First-principles data

MgScSe$_2$ [No. 123] by DFT (PBEsol) (remark: doubtful) -> resistivity from phonons at 300 K (in the basal plane) 33.92 μΩ cm, resistivity from phonons at 300 K (along c) 23.91 μΩ cm, electron-phonon coupling constant λ 0.503, electrons' mean free path at 300 K 6.035 nm
ZnZr$_2$Sn [No. 139], lattice parameters set to MgZr$_2$Sn values by r2SCAN meta-GGA -> resistivity from phonons at 300 K (in the basal plane) 19.16 μΩ cm, resistivity from phonons at 300 K (along c) 56.78 μΩ cm, electron-phonon coupling constant λ 0.515, electrons' mean free path at 300 K 6.476 nm
NbCu [No. 123] by r2SCAN meta-GGA -> resistivity from phonons at 300 K (in the basal plane) 11.76 μΩ cm, resistivity from phonons at 300 K (along c) 24.03 μΩ cm, electron-phonon coupling constant λ 0.679, electrons' mean free path at 300 K 4.706 nm
Zr$_2$NbC$_2$N [No. 164] by r2SCAN meta-GGA -> resistivity from phonons at 300 K (in the basal plane) 20.59 μΩ cm, resistivity from phonons at 300 K (along c) 45.24 μΩ cm, electron-phonon coupling constant λ 0.531, electrons' mean free path at 300 K 6.501 nm
YRuSi [P4/nmm], on the lattice of YNiSi by r2SCAN meta-GGA -> resistivity from phonons at 300 K (in the basal plane) 35.23 μΩ cm, resistivity from phonons at 300 K (along c) 35.51 μΩ cm, electron-phonon coupling constant λ 0.392, electrons' mean free path at 300 K 4.262 nm
HfVGe [P4/nmm] by DFT (PBEsol) -> resistivity from phonons at 300 K (in the basal plane) 12.65 μΩ cm, resistivity from phonons at 300 K (along c) 30.96 μΩ cm, electron-phonon coupling constant λ 0.187, electrons' mean free path at 300 K 10.99 nm
YPt$_3$P [No. 107] by r2SCAN meta-GGA -> resistivity from phonons at 300 K (in the basal plane) 23.21 μΩ cm, resistivity from phonons at 300 K (along c) 24.82 μΩ cm, electron-phonon coupling constant λ 0.315, electrons' mean free path at 300 K 7.806 nm
Mg$_3$Y$_3$Zn$_2$Al [No. 189] by r2SCAN meta-GGA -> resistivity from phonons at 300 K (in the basal plane) 90.09 μΩ cm, resistivity from phonons at 300 K (along c) 17.83 μΩ cm, electron-phonon coupling constant λ 0.301, electrons' mean free path at 300 K 6.315 nm
TaRu$_2$Ag [No. 119] by r2SCAN meta-GGA (remark: doubtful) -> resistivity from phonons at 300 K (in the basal plane) 114.7 μΩ cm, resistivity from phonons at 300 K (along c) 142.4 μΩ cm, electron-phonon coupling constant λ 1.850, electrons' mean free path at 300 K 1.176 nm
BaZnSi [No. 194] by r2SCAN meta-GGA (remark: doubtful) -> resistivity from phonons at 300 K (in the basal plane) 47.32 μΩ cm, resistivity from phonons at 300 K (along c) 139.6 μΩ cm, electron-phonon coupling constant λ 0.221, electrons' mean free path at 300 K 9.727 nm
CaAu$_2$Si [No. 166] by r2SCAN meta-GGA (remark: doubtful) -> resistivity from phonons at 300 K (in the basal plane) 23.73 μΩ cm, resistivity from phonons at 300 K (along c) 230.4 μΩ cm, electron-phonon coupling constant λ 1.233, electrons' mean free path at 300 K 3.523 nm
Nb2Au [P4/nmm] by r2SCAN meta-GGA -> resistivity from phonons at 300 K (in the basal plane) 28.96 μΩ cm, resistivity from phonons at 300 K (along c) 28.33 μΩ cm, electron-phonon coupling constant λ 0.604, electrons' mean free path at 300 K 5.378 nm